Simulation summary

Q: What does r²SCAN give for B trapped at a vacancy of Al in Mo3Al [Pm-3n] (B next to 12 Mo)?
A: The Bader charge of B is -0.84 e and the Bader volume of B is 11.9 Å³.

Task: estimate the RPBE//rev-vdW-DF2 result for the reaction CO2* → CO* + O* on Rh(100).
Answer: energy of the transition state relative to the gas-phase reactant 0.67 eV